DFT results

GGA-PBEsol predicts that ordered Zr$_{1.5}$Hf$_{0.5}$Cu (P4/mmm) has a C$_{33}$ of 143.1 GPa, a C$_{44}$ of 58.93 GPa, a ħω_p (directional average) of 3.520 eV, a basal-plane Drude plasma energy ħω_p of 3.713 eV, an intraband plasma frequency ω$_p$ (E ∥ c) of 3.099 eV and a ρ × λ (directional average) of 13.64 10⁻¹⁶ Ω m².
r²SCAN predicts that SnAg$_4$Ni (C2/m) has an average volume per atom of 17 Å³/atom.